Compound, Space group, System, Functional, Theoretical HOMO-LUMO gap [eV]
Mg3Pb4S3Se4, Cm, "As at the Se position (site 4 of 4), 1 in every 12 substituted", r²SCANh, 0.000
beta-MoSi2, P6222, "Nb at the Si position, 1 in every 18 substituted", PBEsol, 0.000